Calculated properties

| compound | system | theory | remark | result |
|---|---|---|---|---|
| low-density a-InGaZnO₄ (ρ = 4.75 g/cm³) | O atom (bonded to 1 In and 2 Ga at 1.82 to 2.10 Å) (the lower in coupling of 2 such), quenched structure 4, no defects | HSE06 on r2SCAN geometries | such values missed their lab check; a learned potential made the glass | C_Q(¹⁷O) 4.07 MHz |
| a-InGaZnO (In:Ga:Zn = 1:3:2) | O atom (bonded to 2 Ga and 2 Zn; 2.93 Å from the defect) at an O vacancy holding one H (charge +1; as H on metal; the missing O was bonded to 1 In, 1 Ga and 2 Zn; nearest metals Ga at 1.7 Å, Zn at 2.1 Å, Zn at 2.3 Å, In at 2.8 Å and Ga at 3.5 Å) | LAK on r2SCAN geometries | such values missed their lab check; a learned potential made the glass | C_Q(¹⁷O) 2.67 MHz |
| amorphous indium-zinc oxide (1:3 In:Zn) | O atom (bonded to 2 In and 2 Zn; 2.75 Å from the defect) at interstitial H (charge +1; as a hydroxyl; nearest metals Zn at 2.1 Å, Zn at 2.4 Å, In at 2.6 Å, In at 2.7 Å and Zn at 2.7 Å) | DFT-r2SCAN | such values missed their lab check; a learned potential made the glass; includes a lasting rearrangement of the glass | C_Q(¹⁷O) 2.39 MHz; EFG tensor asymmetry 0.41 |
| amorphous gallium-zinc oxide (1:2 Ga:Zn) | O atom (of a hydroxyl; neighbours Zn at 1.97 Å (which has 4 O), Zn at 2.01 Å (5 O), Zn at 2.05 Å (4 O); H at 0.980 Å; 0.98 Å from the defect) at interstitial H (charge +1; as a hydroxyl; nearest metals Zn at 2.3 Å, Zn at 2.4 Å, Ga at 2.5 Å, Zn at 2.5 Å and Zn at 2.6 Å) | DFT-r2SCAN | such values missed their lab check; a learned potential made the glass | C_Q(¹⁷O) -5.02 MHz; EFG tensor asymmetry 0.15 |
| amorphous gallium-zinc oxide (1:5 Ga:Zn) | O atom (bonded to 3 Zn; 3.86 Å from the defect) at an O vacancy (charge +2; the missing O was bonded to 4 Zn; nearest metals Zn at 1.9 Å, Zn at 2.4 Å, Zn at 2.7 Å, Zn at 2.8 Å and Ga at 3.1 Å) | LAK on r2SCAN geometries | such values missed their lab check; a learned potential made the glass; includes a lasting rearrangement of the glass | C_Q(¹⁷O) 4.71 MHz |
| a-InGaZnO (In:Ga:Zn = 1:2:1) | O atom (bonded to 3 Ga; 3.37 Å from the defect) at an O vacancy holding two H (charge 0; as two H on metals; the missing O was bonded to 3 In; nearest metals In at 2.1 Å, In at 2.1 Å, In at 2.1 Å, Ga at 3.2 Å and Zn at 3.7 Å) | LAK on r2SCAN geometries | such values missed their lab check; a learned potential made the glass | C_Q(¹⁷O) 4.75 MHz |
| a-InGaZnO (In:Ga:Zn = 4:2:3) | O atom (bonded to 1 In, 1 Ga and 2 Zn at 1.84 to 2.27 Å), quenched structure 5, no defects | HSE06 on r2SCAN geometries | such values missed their lab check; a learned potential made the glass | C_Q(¹⁷O) -4.62 MHz |
| amorphous In-Ga-Zn oxide (In:Ga:Zn = 4:1:1) | O atom (bonded to 3 In; 3.35 Å from the defect) at an O vacancy (charge 0; the missing O was bonded to 3 In and 1 Zn; nearest metals In at 1.7 Å, In at 2.1 Å, Zn at 2.3 Å, In at 2.4 Å and Zn at 3.3 Å) | HSE06 on r2SCAN geometries | such values missed their lab check; a learned potential made the glass; it may ionize in a larger cell | C_Q(¹⁷O) 6.21 MHz |
| a-InGaZnO (In:Ga:Zn = 3:1:2) | O atom (bonded to 3 In and 1 Ga; 2.97 Å from the defect) at an O vacancy holding one H (charge -1; as H on metal; the missing O was bonded to 3 In; nearest metals In at 1.5 Å, In at 2.2 Å, Ga at 2.5 Å, In at 2.7 Å and In at 3.5 Å) | HSE06 on r2SCAN geometries | such values missed their lab check; a learned potential made the glass; it may ionize in a larger cell; metals trap two of the electrons, and in HSE06 such forms are almost never as stable as charge +1; includes a lasting rearrangement of the glass | C_Q(¹⁷O) 2.89 MHz |
| amorphous indium-gallium oxide (3:1 In:Ga) | O atom (bonded to 2 In and 1 Ga; 2.86 Å from the defect) at an O vacancy holding one H (charge +1; as H on metal; the missing O was bonded to 1 In and 2 Ga; nearest metals Ga at 2.1 Å, In at 2.3 Å, Ga at 2.7 Å, Ga at 3.3 Å and In at 3.5 Å) | DFT-r2SCAN | such values missed their lab check; a learned potential made the glass | C_Q(¹⁷O) 4.97 MHz; EFG tensor asymmetry 0.34 |
| a-InGaZnO (In:Ga:Zn = 1:1:2) | O atom (bonded to 4 Zn at 1.95 to 2.07 Å), quenched structure 6, no defects | LAK on r2SCAN geometries | such values missed their lab check; a learned potential made the glass | C_Q(¹⁷O) -2.51 MHz |
| a-InGaZnO (In:Ga:Zn = 3:1:1) | O atom (bonded to 3 In and 1 Ga at 1.87 to 2.20 Å), quenched structure 2, no defects | DFT-r2SCAN | such values missed their lab check; a learned potential made the glass | C_Q(¹⁷O) 2.54 MHz; EFG tensor asymmetry 0.39 |